With DD-r²SCAN, we obtain for Tc at the Hf position in monoclinic HfO2 (P2_1/c, No. 14) (net spin 2 μB at charge +1 and 3 μB at charge 0) a (+1/0) charge transition level above the VBM of 2.15 eV and a (+1/0) charge transition level below the CBM of 4.43 eV.